Within r2SCAN, LaFe3B4O12 [R32] (+1.5% biaxial strain in the (0001) plane, other dimensions held) (remark: not the ground state) is found to have a mean NN distance of 1.528 Å, a minimum first-shell coordination distance d_min of B of 1.379 Å and a d_max from B to its first coordination shell of 1.394 Å. Within rev-vdW-DF2, B2NAs [C2/m] (on the lattice of B2NP) is found to have a mean NN distance of 1.612 Å and a mean bond length between the As site and its 3 nearest neighbours of 2.045 Å. ordered HgTe₀.₂₅Se₀.₂₅S₀.₅ [Cm] (keeping the Cd₄TeSeS₂ lattice) was studied in r2SCAN, where its mean NN distance equals 2.598 Å and its mean bond length between the Hg site and its 4 nearest neighbours equals 2.660 Å. Within PBEsol, KSe [P6̄2m] (keeping the KTe lattice) is found to have a mean NN distance of 2.936 Å and an avg. 1NN shell distance (Se site) of 2.436 Å. Within PBEsol, Au₂AgBi [P6̄m2] (remark: doubtful) is found to have a mean NN distance of 2.763 Å, a unit-cell edge length a of 4.310 Å and a c-axis length of 5.559 Å. ordered In₁.₅Ga₀.₅O₃ [R3] (shear strain of +3% between the [112̄0] and [0001] directions) was studied in PBE, where its mean NN distance equals 2.071 Å, its minimum first-shell coordination distance d_min of Ga equals 1.989 Å and its d_max from Ga to its first coordination shell equals 2.157 Å. NbP [I4₁md] (ε_biax = +1.5% in the (100) plane, all other strains zero) was studied in PBEsol, where its mean NN distance equals 2.543 Å, its minimum first-shell coordination distance d_min of Nb equals 2.539 Å and its d_max from Nb to its first coordination shell equals 2.547 Å. WZrS2Te2 [Pm] (on the lattice of WMoS2Te2) was studied in PBE+D3(BJ), where its mean NN distance equals 2.567 Å and its mean bond length between the Zr site and its 3 nearest neighbours equals 2.491 Å. Within PBE, ordered Ga₁.₅Al₀.₅O₃ [Cm] (shear strain of +4.5% between the [100] and [010] directions) is found to have a mean NN distance of 1.877 Å, a minimum first-shell coordination distance d_min of Al of 1.888 Å and a d_max from Al to its first coordination shell of 2.063 Å. TaSiC₂ [Pm] (ε_biax = +2% in the (001) plane, all other strains zero) was studied in LDA, where its mean NN distance equals 1.943 Å, its minimum first-shell coordination distance d_min of Si equals 1.871 Å and its d_max from Si to its first coordination shell equals 2.017 Å. Within PBE, NiSi₂ [Fm3̄m] (shear strain of +2.25% between the [001] and [110] directions) is found to have a mean NN distance of 2.344 Å, a minimum first-shell coordination distance d_min of Si of 2.344 Å and a d_max from Si to its first coordination shell of 2.370 Å. Within PBE, Au2Cu2InAl [P-6m2] (on the lattice of Co2Cu2InAl) is found to have a mean NN distance of 2.483 Å and an avg. 1NN shell distance (Au site) of 2.546 Å. Ba2SnTiO6 [P4/mmm] (on the lattice of Pb2SnTiO6) was studied in PBE, where its mean NN distance equals 2.163 Å and its mean bond length between the Ba site and its 12 nearest neighbours equals 2.859 Å. Ge₂Sb₂Te₅ [Cm] (ε_biax = +3% in the (001) plane, all other strains zero) was studied in PBEsol, where its mean NN distance equals 2.850 Å, its minimum first-shell coordination distance d_min of Ge equals 2.749 Å and its d_max from Ge to its first coordination shell equals 3.256 Å. ordered Cd₀.₂₅Zn₀.₇₅S [P3m1] (shear strain of +6.75% between the [0001] and [112̄0] directions) was studied in PBE, where its mean NN distance equals 2.376 Å, its minimum first-shell coordination distance d_min of Zn equals 2.352 Å and its d_max from Zn to its first coordination shell equals 2.406 Å. beta-Si₃N₄ [P6₃/m] (ε_biax = +1% in the (0001) plane, all other strains zero) was studied in PBEsol, where its mean NN distance equals 1.748 Å, its minimum first-shell coordination distance d_min of Si equals 1.748 Å and its d_max from Si to its first coordination shell equals 1.754 Å. Within PBEsol, Fe3CoPd4Ni4 [Pmm2] (+1.6% biaxial strain in the (001) plane, other dimensions held) is found to have a mean NN distance of 2.573 Å, a minimum first-shell coordination distance d_min of Co of 2.565 Å and a d_max from Co to its first coordination shell of 2.606 Å. Within PBEsol, ordered Mg₀.₂₅Cd₀.₅Zn₀.₂₅O [Amm2] (ε_biax = -3.6% in the (001) plane, all other strains zero) is found to have a mean NN distance of 1.982 Å, a minimum first-shell coordination distance d_min of O of 1.926 Å and a d_max from O to its first coordination shell of 2.147 Å. Within r2SCAN, ordered In₀.₆₂₅Al₀.₂₅Ga₀.₁₂₅Se [C2] (keeping the In₅Al₂GaTe₈ lattice) is found to have a mean NN distance of 2.649 Å and an avg. 1NN shell distance (Se site) of 2.700 Å. A 2D form of ordered Hf₀.₅Zr₀.₅S₂ (uniaxially strained by +2.4% along a shortest lattice vector, transverse dimensions unchanged) was studied in PBEsol, where its mean NN distance equals 2.534 Å, its separation of the outermost nuclei along the surface normal equals 2.858 Å, its minimum first-shell coordination distance d_min of Hf equals 2.522 Å and its d_max from Hf to its first coordination shell equals 2.545 Å. SrPbHfTiO6 [I-4] (+2% biaxial strain in the (100) plane, other dimensions held) was studied in PBEsol, where its mean NN distance equals 2.081 Å, its minimum first-shell coordination distance d_min of O equals 1.905 Å and its d_max from O to its first coordination shell equals 2.198 Å. ScVPt₂ [Amm2] (keeping the ScTaPt₂ lattice) was studied in PBEsol, where its mean NN distance equals 2.712 Å and its mean bond length between the V site and its 9 nearest neighbours equals 2.789 Å. Within PBE, CoCuSi₂ [Pmn2₁] (ε_biax = -2.25% in the (100) plane, all other strains zero) is found to have a mean NN distance of 2.267 Å, a minimum first-shell coordination distance d_min of Cu of 2.255 Å and a d_max from Cu to its first coordination shell of 2.681 Å. A 2D form of MoSe₂ (+0.5% uniaxial strain along the shortest lattice vector) was studied in PBE, where its mean NN distance equals 2.540 Å, its separation of the outermost nuclei along the surface normal equals 3.335 Å, its minimum first-shell coordination distance d_min of Se equals 2.540 Å, its d_max from Se to its first coordination shell equals 2.544 Å and its in-plane lateral strain equals -0.115 %. Pu2C3-type La₂C₃ (ε_biax = +1.6% in the (001) plane, all other strains zero) was studied in PBE, where its mean NN distance equals 1.877 Å, its minimum first-shell coordination distance d_min of La equals 2.702 Å and its d_max from La to its first coordination shell equals 3.049 Å. Hf₂Zr₂C₃N [R3m] ([0001] axis strained by +3%, remaining dimensions unchanged) was studied in PBEsol, where its mean NN distance equals 2.300 Å, its minimum first-shell coordination distance d_min of Zr equals 2.287 Å and its d_max from Zr to its first coordination shell equals 2.374 Å. Li₂PbGeS₄ [I4̄] (keeping the Li₂PbGeSe₄ lattice) was studied in PBEsol, where its mean NN distance equals 2.441 Å and its mean bond length between the S site and its 4 nearest neighbours equals 2.623 Å. Ba2ZrPbO6 [P4/mmm] (on the lattice of Ba2TiPbO6) was studied in PBEsol, where its mean NN distance equals 2.214 Å and its mean bond length between the Zr site and its 6 nearest neighbours equals 2.038 Å. ordered W₀.₅Mo₀.₅S₀.₂₅Te₁.₇₅ [Pm] ([100] axis strained by +2%, remaining dimensions unchanged) was studied in rev-vdW-DF2, where its mean NN distance equals 2.658 Å, its minimum first-shell coordination distance d_min of S equals 2.418 Å and its d_max from S to its first coordination shell equals 2.460 Å. Within PBE, Sr₂MnVO₆ [P4/mmm] (keeping the Ca₂MnVO₆ lattice) is found to have a mean NN distance of 2.037 Å and a mean bond length between the Sr site and its 12 nearest neighbours of 2.681 Å. Within PBEsol, Nd₂CuO₄ [I4/mmm] ([100] axis strained by +4.5%, remaining dimensions unchanged) is found to have a mean NN distance of 2.163 Å, a minimum first-shell coordination distance d_min of Nd of 2.304 Å and a d_max from Nd to its first coordination shell of 2.353 Å. Within PBE, kesterite Cu₂ZnSnS₄ (shear strain of +3.38% between the [100] and [001] directions) is found to have a mean NN distance of 2.341 Å, a minimum first-shell coordination distance d_min of Sn of 2.462 Å and a d_max from Sn to its first coordination shell of 2.480 Å.